| formula | functional | remark | optical dielectric constant | static permittivity εs |
|---|---|---|---|---|
| a-Hf0.54Sc0.25Zr0.21O1.875 | r²SCAN+rVV10 | a learned potential made the glass | 4.48 | 23.0 |